Computed values

C14H18O12S2Zn [P-1]
functional: r2SCAN+rVV10
quadrupole coupling size (S): 34.5 MHz
highest NQR line (S): 17.4 MHz

In2Y3Te6 [C2/m]
functional: r2SCAN+rVV10
calculated band gap with spin-orbit coupling: 0.00 eV